Calculated properties

formula & space group & system & functional & mean nearest-neighbour distance [Å] & height difference between the highest and lowest nuclei in the film [Å] & shortest interatomic distance [Å] \\
\hline
TaWMo & Fmm2 & (010) surface, 6.9 Å film & PBE & 2.737 & 4.684 & 2.709 \\
monoclinic CaV$_2$O$_6$ & No. 12 & (010) facet, 5.5 Å thin film & PBE & 1.764 & 5.327 & 1.645 \\
tetragonal LiFeAs & No. 129 & (100) facet, 7.6 Å thin film & PBE & 2.422 & 5.884 & 2.322 \\
ScAlN2 & R3m & (11-20) surface, 11.5 Å film & r2SCAN & 1.919 & 10.09 & 1.812 \\